Computed values

(2×2)-O_hcp/Ru(0001) at θ_O = 0.25, surface Ru atom (bonded to O and 9 Ru, and to Pt of the adsorbate; 1.1 Å below the adsorbate-free surface's top heavy atom; one of 3 alike) beside intact adsorbed Pt(MeCp)Me3, coverage 0.99 × 10¹⁴ cm⁻² by RPBE ΔSCF on r²SCAN+rVV10 geometries (remark: its lab check passed, but had no case like this; partly dissociated, with a bond stretched by over 18%) => BE(Ru 3d5/2) relative to the Fermi edge with single-line experimental calibration 280.09 eV, Ru 3d5/2 binding energy shift relative to the substrate peak 0.10 eV